DFT results

LaYAsSb (space group R3m), (11-20) surface, 4.3 Å film | HSE12s | calculated band gap 1.31 eV
MnRhAs (space group P63mc) | PET-OMat-S (machine-learned potential) | formation energy -0.27 eV per atom